Calculated properties

monoclinic AgSnBi₂Te₄ (P2/m) was studied in DFT-PBEsol, where its enthalpy of formation equals -0.1 eV per atom. tetragonal LaMo₂SiGeC (P4mm) was studied in vdW-DF2, where its enthalpy of formation equals -0.3 eV per atom. Within DFT (r2SCAN), tetragonal YIrSi₃ (I4mm) is found to have an enthalpy of formation of -0.8 eV per atom. Within DFT (r2SCAN), trigonal MgZn₅SeTe₅ (P3m1) is found to have an enthalpy of formation of -0.7 eV per atom. Within DFT (r2SCAN), MnFe2Ga (P4/mmm) (remark: doubtful) is found to have an enthalpy of formation of -0.1 eV per atom. Within DFT (r2SCAN), orthorhombic SrRu₂GeAs (Fmm2) (Fmm2-type ordering) is found to have an enthalpy of formation of -0.7 eV per atom. Within DFT (r2SCAN), trigonal HfCr₃Al₂C₂ (P3m1) is found to have an enthalpy of formation of -0.2 eV per atom. CaYCo2Al (Imm2) was studied in MACE-MPA-0 (machine-learned potential), where its enthalpy of formation equals -0.2 eV per atom. Within MACE-MPA-0 (machine-learned potential), tetragonal Na₂CoSnSe₄ (I4̄) (remark: doubtful: it relaxed to a cell whose proportions differ from the given one's by over 8%) is found to have an enthalpy of formation of -0.6 eV per atom. Within hybrid DFT (HSE06), Na2ZnSiTe4 (I-4) (remark: doubtful: it relaxed to a cell whose proportions differ from the given one's by over 8%) is found to have an enthalpy of formation of -0.6 eV per atom. trigonal Co₂Cu₄Al₉ (P3̄m1) was studied in DFT (r2SCAN), where its enthalpy of formation equals -0.3 eV per atom. Hf2NbSn (Cmcm) was studied in PET-OMat-S (machine-learned potential), where its enthalpy of formation equals -0.3 eV per atom.